Calculated properties

Q: What does HSE06 give for a chromium dopant on a zinc site (Cr_Zn) in ZnO (charge +2, spin 1, about C3v symmetry, nucleus: Zn with 4 O at 1.93 to 2.13 Å, 3.27 Å from the atom with the most spin, mean of 3 alike) (remark: the isotropic part lacks core polarization)?
A: The principal component of A(⁶⁷Zn) with the smallest absolute value is 1.64 MHz, the middle ⁶⁷Zn A-tensor principal value (ordered by magnitude) is 1.66 MHz and the principal component of A(⁶⁷Zn) with the largest absolute value is 2.42 MHz.